BaLaFe₂O₆ (space group Fm3̄m, cubic) by r²SCAN => misfit strain for the best simple symmetry-preserving match to Ni(111) 11.3 %